Calculated properties

otherwise clean GaN(10-10) surface, reaction N2H4(g) + CH3* → N2H3* + CH4(g) (exchange with a surface group; the molecule's H atom bonds to the surface group's C atom, and the rest of the molecule stays on the surface) at a surface Ga atom, neighbouring N capped by H, 1.32 nm² simulation cell | RPBE//r²SCAN+rVV10 (remark: not checked against measurements) | E_ads before reaction (negative = bound) -1.21 eV | net reaction energy including product desorption, from separated reactants to separated products -0.47 eV | reaction energy ΔE, separated reactants → adsorbed products (before desorption) -0.35 eV | energy cost of desorbing the gaseous product from the surface -0.12 eV
amorphous SiO2 with 4.1 OH per nm², etch step (*O)SiF3 + CHF3(g) → *OCHF2 + SiF4(g) (CHF3 breaking the last Si-O back bond; once the site has reacted with 2 HF), at the Si that starts bonded to F at 1.56, F at 1.57, F at 1.57 and O at 1.60 Å, whose 1.60 Å bond breaks, 1.45 nm² cell | RPBE//r²SCAN+rVV10 (remark: not checked against measurements; one patch of a glass that a learned potential made; one site of one small amorphous model; the surface is metastable, as it has a lower form) | adsorption energy E_ads before reaction (negative = exothermic) 0.27 eV | reaction energy ΔE_r (free reactants → free products) 0.04 eV | ΔE_r for the most favorable site identified (isolated reactants → isolated products) -0.20 eV | energy of the adsorbed products relative to the separated reactants 0.43 eV
Ge(111), with one F on each top Ge atom, etch step (*Ge)3GeF + MeOH(g) → (*Ge)3Ge(OCH3) + HF(g) (MeOH replacing F), 1.25 nm² cell | HSE06-D3(BJ)//r²SCAN+rVV10 (remark: not checked against measurements) | E_ads before reaction (negative = bound) -0.55 eV | reaction energy ΔE = E(separated products) − E(separated reactants) -0.09 eV | reaction energy before product desorption, relative to the separated reactants -0.45 eV | desorption energy of the gaseous reaction product 0.36 eV
β-Ga2O3(010) without adsorbates, reaction H2O → OH* + H* (dissociative adsorption), 1.37 nm² slab cell | rev-vdW-DF2//r²SCAN+rVV10 (remark: not checked against measurements) | E_ads before reaction (negative = bound) -1.53 eV | E_rxn (product vs. separated reactants) -1.62 eV | E_rxn at the most stable site found (product vs. separated reactants) -2.35 eV
Si(111) with a monolayer of Cl (one on each outermost Si atom), etch step (*Si)3SiCl + H2O(g) → (*Si)3Si(OH) + HCl(g) (H2O replacing Cl), periodic slab with a lateral area of 1.15 nm² | RPBE//r²SCAN+rVV10 (remark: not checked against measurements) | adsorption energy E_ads before reaction (negative = exothermic) 0.05 eV | reaction energy ΔE_r (free reactants → free products) 0.02 eV | energy of the adsorbed products relative to the separated reactants 0.00 eV | energy required to desorb the volatile reaction product 0.02 eV
1L-MoS2, etch step O3(g) → O (on 1 S) + O2 (near the surface, with no covalent bond to it) (O3 breaking its O-O bond), lateral cell area of 1.40 nm² | RPBE//r²SCAN+rVV10 (remark: not checked against measurements) | E_ads before reaction (negative = bound) 0.10 eV
clean InP(110), reaction Mg(C5H5)2(g) → MgC5H5* + C5H5* (dissociative adsorption; MgC5H5 goes to the In atom and C5H5 to the P atom) at two top atoms that face each other across a trough (bare In and bare P), 1.47 nm² cell | ωB97M-V//r²SCAN+rVV10 (remark: not checked against measurements) | E_ads before reaction (negative = bound) -1.16 eV | E_rxn (product vs. separated reactants) 0.32 eV
bare InAs(111)B-(2×2), reaction H2O(g) → OH* + H* (dissociative adsorption) at two atoms of one trimer (bare As and bare As), 1.92 nm² slab cell | r²SCAN+rVV10 (remark: not checked against measurements) | E_ads before reaction (negative = bound) -0.31 eV | E_rxn (product vs. separated reactants) 0.40 eV
(100)-oriented Si0.5Ge0.5 with a 2×1 surface whose dimer atoms each carry one H, etch step H2O2(g) → H2O (near the surface, with no covalent bond to it) + O (on the site's neighbour Ge and a further Ge), with the surface's Ge-Ge parted (the first reaction of H2O2 near the Si-Ge back bond of (*Ge)(*GeH)(*Si)SiH), near the site: one Ge that starts bonded to Si at 2.40, Ge at 2.43, Ge at 2.45 and Ge at 2.45 Å, 1.22 nm² cell | r²SCAN+rVV10 (remark: not checked against measurements; one random arrangement of the alloy) | adsorption energy E_ads before reaction (negative = exothermic) -0.32 eV
m-HfO2(-111) surface with mixed hydroxylation, 2.3 bridging and 2.3 terminal OH per nm², reaction O-H* + NiCp2 → O-Ni(C5H5)* + CpH (first ligand exchange), 1.31 nm² slab cell | RPBE//r²SCAN+rVV10 (remark: not checked against measurements) | E_ads before reaction (negative = bound) 0.35 eV | energy of the separated products relative to the separated reactants, at the best site found 0.54 eV | reaction energy ΔE, separated reactants → adsorbed products (before desorption) 0.96 eV
hydroxylated (110) face of rutile SnO2 with 4.7 terminal OH and 4.7 bridging OH per nm², reaction O-ZnCl* + H2O → O-Zn(OH)* + HCl (co-reactant's ligand exchange; following O-H* + ZnCl2 → O-ZnCl* + HCl; the grafted Zn is bonded to one O and one OH of the surface), 1.29 nm² slab cell | ωB97M-V//r²SCAN+rVV10 (remark: not checked against measurements; sensitive to the slab's thickness) | E_ads before reaction (negative = bound) -1.11 eV | energy of the separated products relative to the separated reactants, at the best site found 1.11 eV
a-Al2O3 with 7.2 F/nm², ligand transfer F* + AlCl3 → Cl* + AlFCl2, which hands Cl to a top Al atom (originally bonded to 2 O and 2 F), lateral cell area of 1.11 nm² | HSE06-D3(BJ)//r²SCAN+rVV10 (remark: not checked against measurements; one patch of a glass that a learned potential made; the surface is metastable, as it has a lower form) | E_ads before reaction (negative = bound) -2.06 eV | reaction energy ΔE = E(separated products) − E(separated reactants) -0.03 eV | reaction energy before product desorption, relative to the separated reactants -1.81 eV | desorption energy of the gaseous reaction product 1.77 eV